Q: What does transition-state theory on r2SCAN+rVV10 give for the reaction [C5H8N]* + Ru(tmm)(CO)3 → [C5H8N]Ru(tmm)(CO)2* + CO (Ru(tmm)(CO)3 = tricarbonyl(trimethylenemethane)ruthenium) at a full inhibitor layer of pentanenitrile (bound by BuCN → C5H8N* + ½ H2; 2.8 per nm²) on clean (100) surface of TiN (1.78 nm² supercell, gas pressure 10 Pa) (remark: not checked against measurements; with estimated vibrations)?
A: The log10 of the reverse rate constant in s⁻¹ (250 °C) is 10.0 and the log10 of the reaction probability per collision (250 °C) is -16.3.